1. monoclinic Zn11AgLa in C2/m, No. 12: r²SCAN elastic constant (C46) 1.1 GPa
2. triclinic C26H32N2 in P-1, No. 2: r2SCAN+rVV10 elastic constant (C44) 6.3 GPa, elastic constant (C55) 2.2 GPa, elastic constant (C66) 14.4 GPa, elastic constant (C14) -0.5 GPa, elastic constant (C15) 1.3 GPa, elastic constant (C16) -5.5 GPa
3. orthorhombic VMn3O8 in Cmc2_1, No. 36: r2SCAN+U elastic constant (C44) 72.8 GPa, elastic constant (C55) 57.6 GPa, elastic constant (C66) 93.1 GPa
4. LaMgRu in Cmce: r²SCAN elastic constant (C11) 56.9 GPa, elastic constant (C12) 44.1 GPa, elastic constant (C13) 44.5 GPa, elastic constant (C22) 133 GPa, elastic constant (C23) 32.3 GPa, elastic constant (C33) 67.5 GPa
5. monoclinic GaMgAgSe3 in Cm, No. 8: r2SCAN+rVV10 elastic constant (C44) 19.3 GPa, elastic constant (C55) 16.9 GPa, elastic constant (C66) 9.0 GPa, elastic constant (C15) -0.5 GPa, elastic constant (C25) -4.2 GPa, elastic constant (C35) 7.7 GPa
6. AuRhF6 in R-3: r²SCAN elastic constant (C11) 66.7 GPa, elastic constant (C12) 23.3 GPa, elastic constant (C13) 40.0 GPa, elastic constant (C33) 76.9 GPa, elastic constant (C44) 35.2 GPa, elastic constant (C14) -15.4 GPa
7. fibrous red P in P-1: r2SCAN+rVV10 elastic constant (C44) 8.0 GPa, elastic constant (C55) 8.2 GPa, elastic constant (C66) 31.6 GPa, elastic constant (C14) 3.8 GPa, elastic constant (C15) 2.1 GPa, elastic constant (C16) 13.5 GPa
8. BaMg3Al in P21/m: r²SCAN elastic constant (C44) 31.8 GPa, elastic constant (C55) 9.7 GPa, elastic constant (C66) 23.3 GPa, elastic constant (C15) -0.3 GPa, elastic constant (C25) -0.5 GPa, elastic constant (C35) -8.9 GPa
9. orthorhombic Rh2ZrHf in Cmcm, No. 63: r²SCAN elastic constant (C44) 97.7 GPa, elastic constant (C55) 77.3 GPa, elastic constant (C66) 48.1 GPa
10. ZrCo3Ga2 in P-3m1: r²SCAN elastic constant (C11) 274 GPa, elastic constant (C12) 102 GPa, elastic constant (C13) 91.4 GPa, elastic constant (C33) 286 GPa, elastic constant (C44) 70.6 GPa, elastic constant (C14) 11.6 GPa
11. monoclinic FeBiLaCaO6 in Pc, No. 7: r2SCAN+U elastic constant (C44) 71.9 GPa, elastic constant (C55) 55.4 GPa, elastic constant (C66) 60.7 GPa, elastic constant (C15) 1.3 GPa, elastic constant (C25) 13.5 GPa, elastic constant (C35) -12.7 GPa
12. V2RuIr5 in Amm2: r²SCAN elastic constant (C44) 209 GPa, elastic constant (C55) 163 GPa, elastic constant (C66) 166 GPa
13. orthorhombic Pt10CaSr in Pmmm, No. 47: r²SCAN elastic constant (C11) 378 GPa, elastic constant (C12) 131 GPa, elastic constant (C13) 128 GPa, elastic constant (C22) 257 GPa, elastic constant (C23) 120 GPa, elastic constant (C33) 258 GPa
14. monoclinic SnZnRbCs in P2_1/m, No. 11: r²SCAN elastic constant (C44) 14.3 GPa, elastic constant (C55) 6.9 GPa, elastic constant (C66) 4.6 GPa, elastic constant (C15) -3.9 GPa, elastic constant (C25) 3.2 GPa, elastic constant (C35) 1.9 GPa
15. hexagonal Zr5GeSb3 in P6_3/mcm, No. 193: r²SCAN elastic constant (C11) 224 GPa, elastic constant (C12) 81.3 GPa, elastic constant (C13) 65.9 GPa, elastic constant (C33) 218 GPa, elastic constant (C44) 65.4 GPa
16. triclinic NiOF3 in P-1, No. 2: r2SCAN+U+rVV10 elastic constant (C45) 0.1 GPa, elastic constant (C46) 9.6 GPa, elastic constant (C56) 5.2 GPa